When Ga₂NP (P3m1, No. 156) is calculated with optB88-vdW, the volume is 16 Å³/atom.
We ran LDA on NiSi (nickel monosilicide) (Pmmn, No. 59) (under biaxial strain of +1.2% in the (010) plane) and found that its density of states within about 0.2 eV of the Fermi level is 0.279 states/eV per atom, its mean Fermi velocity is 5.896 10⁵ m/s, its energy relative to the unstrained cell is 2.591 meV/atom and its mean in-plane stress, positive in tension is 2.800 GPa.
When AlAgC₂O₆ (R3̄, No. 148) is calculated with MACE-MPA-0 (machine-learned potential) (remark: without LO-TO splitting), the highest zone-center phonon frequency is 1377 cm-1.
When TaSi₄C₅ (P3m1, No. 156) is calculated with PBEsol, the density of states within about 0.2 eV of the Fermi level is 0.270 states/eV per atom.
When SnPbO₂ (P4/nmm, No. 129) (under biaxial strain of +0.8% in the (001) plane) is calculated with PET-OMAD-S+D3(BJ) (machine-learned potential), the energy relative to the unstrained cell is 1.064 meV/atom and the mean in-plane stress, positive in tension is 1.208 GPa.
When AlAgMn₂ (P4/mmm, No. 123) (ferromagnetic) is calculated with PBEsol, the volume is 14 Å³/atom.
We ran LDA on Cd₂PF (R3̄m, No. 166) (pressure: 2.5 GPa) and found that its calculated band gap is 0.0 eV.
We ran PBE on AlRu₂Ta (P4/mmm, No. 123) (sheared by +1.8% between the [100] and [001] axes) (remark: without LO-TO splitting) and found that its highest zone-center phonon frequency is 353 cm-1.
We ran PBE on Pd₆FeMn (Fm3̄m, No. 225) (in the MnFeNi₆ lattice) and found that its density of states within about 0.2 eV of the Fermi level is 1.182 states/eV per atom and its largest spin moment on one atom is 3.556 μB.
When ScAs (P63/mmc) (started as wurtzite) is calculated with r²SCAN, the density of states within about 0.2 eV of the Fermi level is 0.048 states/eV per atom and the energy relative to the rocksalt structure is 215.0 meV/atom.
We ran r²SCAN on AlB₂As₃ (P3m1, No. 156) and found that its lattice constant a is 3.580 Å, its lattice constant c is 8.992 Å, its density is 4.547 g/cm³ and its mean distance to the nearest neighbour is 2.132 Å.
When VTaN₂ (P6̄m2, No. 187) (in the TaNbN₂ lattice) is calculated with PBEsol (remark: doubtful), the density of states within about 0.2 eV of the Fermi level is 0.089 states/eV per atom.
We ran WC on B₂NP (P3m1, No. 156) (+2% axial strain in the [0001] direction) and found that its calculated band gap is 0.2 eV.
When KNaH2 (P4/mmm) is calculated with LDA, the calculated band gap is 2.1 eV.
When Zn₄SSe₂Te (Pmm2, No. 25) (+2% axial strain in the [100] direction) is calculated with PBEsol, the longest distance from Zn to its first shell of neighbours is 2.586 Å and the mean transverse strain is -0.619 %.
When Sn₃SeTe₂ (I4/mmm, No. 139) (sheared by +5.4% between the [001] and [100] axes) is calculated with PBEsol, the energy relative to the unstrained cell is 3.964 meV/atom and the shear stress is 0.745 GPa.